First-principles data

Crystal & Symmetry & System & Functional & Result \\
\hline
lithium silver hafnium telluride LiAg$_{3}$HfTe$_{4}$ & P$\bar{4}$3m, no. 215 & interstitial H atom & the study of a defect (r2SCAN+rVV10, against HSE06's band edges) & defect formation energy at mid-gap under the most favorable growth conditions 1.28 eV \\
MgO$_{3}$Si & Pbca, no. 61 & interstitial Cl atom & r2SCAN, against HSE06's band edges & donor ionisation energy (E$_{C}$ − E$_{D}$) 4.22 eV; min(E$_{T}$ − E$_{V}$, E$_{C}$ − E$_{T}$) for the deepest defect level 2.55 eV; acceptor transition level relative to the valence band maximum 2.55 eV \\
lead lanthanum bismuth oxide PbLaBiO$_{6}$ & P312, no. 149 & - & r2SCAN & theoretical density 7.68 g cm⁻³; energy above the convex hull of competing phases 46 meV per atom; crystal binding energy relative to isolated atoms 4.64 eV per atom \\
Ag$_{8}$BiCs$_{20}$Cu$_{2}$Ta$_{9}$Te$_{40}$ & F222, no. 22 & - & r2SCAN+rVV10 & theoretical density 5.50 g cm⁻³; crystal binding energy relative to isolated atoms 3.61 eV per atom \\
copper selenide Cu$_{7}$Se$_{4}$ & Pnma, no. 62 & element: Cu, temperature: 600, vacancies: 0 & PET-MAD corrected by r2SCAN, by classical dynamics & log D$_{tr}$ (or upper bound) for Cu in the ideal lattice at T = 600 K -5.00 log₁₀ of cm²/s; Arrhenius activation energy of copper diffusivity in the pristine bulk crystal from MD simulations using a DFT-corrected machine-learning potential 0.19 eV \\
Ta$_{2}$ReAu intermetallic & P4/nmm, no. 129 & - & r2SCAN & ΔE$_{f}$ -0.3 eV per atom \\
lithium tin oxide Li$_{2}$SnO$_{3}$ & Immm, no. 71 & - & r2SCAN & volume per atom 10 Å³/atom \\
Ba$_{4}$Ge$_{2}$O & P2$_{1}$/m, no. 11 & - & r2SCAN+rVV10 & theoretical density 4.98 g cm⁻³; energy above the convex hull of competing phases 120 meV per atom; crystal binding energy relative to isolated atoms 4.05 eV per atom; density of states at the Fermi energy 0.17 per eV per atom \\
As$_{4}$SbSc$_{4}$Y & I4/m, no. 87 & - & r2SCAN & volume per atom 22 Å³/atom \\
Ti2Nb4N3Cl5F & Cm & scheme: MBD-FI, parts: layers & HSE06+MBD-FI (on r2SCAN+D4's structures) & HSE06 exfoliation energy per unit area with many-body dispersion (MBD-FI) 13.7 meV Å⁻² \\
gallium molybdenum nitride Ga$_{3}$Mo$_{6}$N$_{4}$ & P$\bar{6}$m2, no. 187 & - & r2SCAN & theoretical density 8.80 g cm⁻³; energy above the convex hull of competing phases 96 meV per atom; crystal binding energy relative to isolated atoms 5.07 eV per atom; density of states at the Fermi energy 0.56 per eV per atom \\
Ni4Ga3Al & Im-3m & - & PBEsol & net spin moment 0.0 μ_B/atom \\